Simulation summary

C₁₅H₇NO₃ [P2₁] / r2SCAN+rVV10 / E_form: -0.18 eV/atom
ZrPdPt₄ [Cmcm] / r2SCAN meta-GGA / stiffness coefficient c44: 102 GPa / stiffness coefficient c55: 116 GPa / stiffness coefficient c66: 120 GPa
MgPt₂ [Cmcm] / r2SCAN meta-GGA / total DOS at the Fermi energy calculated with SOC: 0.46 per eV per atom / spin-orbit-corrected cohesive energy E_coh: 4.64 eV/atom
MnRuSb6 [C2/m] / r2SCAN+rVV10 / Mn-site V_zz: 0.73 ×10²¹ V/m² / quadrupole asymmetry parameter for manganese: 0.41 / absolute value of the nuclear quadrupole coupling constant of manganese: 5.80 MHz / highest ν_NQR(Mn): 1.69 MHz / Ru-site V_zz: -1.27 ×10²¹ V/m² / quadrupole asymmetry parameter for ruthenium: 0.76
LaRhSi [Pnma] / r2SCAN meta-GGA / lightness (L*): 75 / CIELAB a*: -3 / CIE b*: -2 / C*_ab: 4
ZrNbFe₂ [Fm3̄m] / r2SCAN meta-GGA / magnetic moment: 0.00 Bohr magnetons per atom
Ta₅Ga₃ [I4/mcm] / r2SCAN meta-GGA (remark: metallic, and in good metals electrons carry most of the heat) / B/G: 2.09 / longitudinal speed of sound: 4.80 km s⁻¹ / transverse wave speed c_T: 2.59 km s⁻¹ / mean sound speed: 2.89 km s⁻¹ / T_D: 338 K / minimum lattice thermal conductivity κ_min: 0.85 W/m·K
Sr₄Ca₃Sn₃N₂ [Cmmm] / r2SCAN meta-GGA / average volume per atom: 26.9 Å^3/atom
YMg3Cu2 [P63/mmc] / r2SCAN meta-GGA / Y-site V_zz: -1.77 ×10²¹ V/m² / quadrupole asymmetry parameter for yttrium: 0.00 / Cu-site V_zz: -1.11 ×10²¹ V/m² / quadrupole asymmetry parameter for copper: 0.00 / absolute value of the nuclear quadrupole coupling constant of copper: 5.91 MHz / highest ν_NQR(Cu): 2.96 MHz
BaAgIn₂ [R3m] / r2SCAN meta-GGA / spectral width of the hyperbolic regime: 0.00 eV / average interband ε₂ between 800 and 2500 nm: 21
LaTaSn [P4/nmm] / r2SCAN meta-GGA / number of 5s electrons per tin atom in filled states: 1.3 / DOS-weighted average of E − E_F over occupied Sn 5s states: -7.52 eV / number of 5p electrons per tin atom in filled states: 3.0 / DOS-weighted average of E − E_F over occupied Sn 5p states: -2.23 eV
ThCr₂B₆ [Immm] / r2SCAN meta-GGA / stiffness coefficient c11: 493 GPa / stiffness coefficient c12: 126 GPa / stiffness coefficient c13: 99.8 GPa / stiffness coefficient c22: 486 GPa / stiffness coefficient c23: 148 GPa / stiffness coefficient c33: 568 GPa
ScZr₂NiIr₂Al₃ [Amm2], recoil-free γ-ray resonance absorption by iridium-193 / r2SCAN meta-GGA / iridium isomer shift referenced to metallic iridium: 1.98 mm/s
Dy2Te4SO14 [P-1] / r2SCAN meta-GGA / average QTAIM atomic volume of Dy: 13.1 Å3 / average QTAIM atomic volume of Te: 18.4 Å3 / average QTAIM atomic volume of S: 3.5 Å3 / average QTAIM atomic volume of O: 14.2 Å3
La₂BiAs [P6₃/mmc] / r2SCAN+rVV10 / number of 5d electrons per lanthanum atom in filled states: 1.9 / number of 4f electrons per lanthanum atom in filled states: 0.2 / DOS-weighted average of E − E_F over occupied La 4f states: -1.33 eV / number of 6s electrons per bismuth atom in filled states: 1.6 / DOS-weighted average of E − E_F over occupied Bi 6s states: -9.97 eV / number of 6p electrons per bismuth atom in filled states: 3.7
K₂AgSb [Cmcm] / r2SCAN+rVV10 / m_e* along c: 0.20 m_e / effective electron mass in the a direction: 0.74 m_e / b-axis electron effective mass: 0.97 m_e